1. Ce2Ru2In3 (space group Pnma): DFT-r2SCAN mean net atomic charge of Ce from Bader analysis 1.21 e, mean net atomic charge of Ru from Bader analysis -1.04 e, mean net atomic charge of In from Bader analysis -0.12 e
2. Ta2CrCa2O8 (space group No. 2): r²SCAN+U bulk elastic modulus 96 GPa